With r²SCAN+rVV10, we obtain for Ba17.6Te21.6O60.8 glass (remark: a learned potential made the glass) a specific mass of 5.26 g/cm^3.

With DFT-r2SCAN, we obtain for Ti22.6Si4.4Y4.4Ta2.4O66.3 glass (remark: a learned potential made the glass) a zero-frequency dielectric constant of 21.127.